First-principles data

We ran LAK ΔSCF on r2SCAN geometries on an O atom (of a hydroxyl; neighbours In at 2.14 Å (which has 6 O), In at 2.19 Å (6 O), In at 2.39 Å (6 O); H at 0.989 Å; 0.99 Å from the defect) at an O vacancy holding two H (charge +2; as one H on metal and a hydroxyl; the missing O was bonded to 4 In; nearest metals In at 2.0 Å, In at 2.1 Å, In at 2.4 Å, In at 2.6 Å and In at 3.5 Å) in a-InZnO (In:Zn = 1:1) (remark: a learned potential made the glass; without the cell's charged background, about 0.2 eV higher per unit of positive charge) and found that its core-level O 1s binding-energy shift (relative to its element's mean in the defect-free film) is 1.47 eV.
We ran B2GP-PLYP-D3(BJ)//ωB97X-D3(BJ) on the gas-phase dissociative electron attachment e⁻ + MoO(acac) → Mo(acac)⁻ + O (acac: acetylacetonato) (remark: not checked against measurements; a ground state's spin is unsure) and found that its thermochemical threshold energy at 0 K is 6.77 eV.